Calculated properties

bare α-Al2O3 (0001) substrate, surface Al atom (bonded to 3 O, and to C of the adsorbate; 0.3 Å above the adsorbate-free surface's top heavy atom) beside intact adsorbed BMe3, areal coverage of 0.73 per square nanometer
functional: PBEsol ΔSCF on r²SCAN+rVV10 geometries
remark: its lab check passed, but had no case like this; its calibration, in a metal, may not carry over
binding energy Eb of the aluminum 2p3/2 level with respect to the vacuum level of the surface without adsorbates (calibrated to one measured line): 78.89 eV